[HSE12s] VZr₂Se₂S₄ (C2/m, no. 12) (remark: doubtful: it includes the strain energy of another functional's geometry): ΔE_mix vs. P3̄1m VZr₂S₆ and P3̄1m VZr₂Se₆ = -19.41 meV per atom